DFT results

We ran r2SCAN+rVV10 on the etch step (*O)3SiCl + HCl(g) + H2O(g) → (*O)2SiCl2 + *OH + H2O(g) (HCl breaking the Si-O back bond, with H2O as the proton's relay) on amorphous SiO2 slab terminated with OH at an areal density of 4.1 nm⁻² (at the Si that starts bonded to O at 1.60, O at 1.62, O at 1.64 and Cl at 2.04 Å, whose 1.64 Å bond breaks, 1.45 nm² cell) (remark: one patch of a glass that a learned potential made; one site of one small amorphous model; the reference surface relaxed to a lower form; the surface is metastable, as it has a lower form; so low a frequency is only rough) and found that its lower bound for the imaginary wavenumber at the transition state is 186 cm^-1.